CdZnTe<sub>2</sub> (100) [P-4m2] [zincblende (110)]/ZrO<sub>2</sub> (100) [P4<sub>2</sub>/nmc] interface; r2SCAN+rVV10 with HSE06 band edges; valence offset (film less substrate): 3.54 eV; conduction offset (film less substrate): -0.62 eV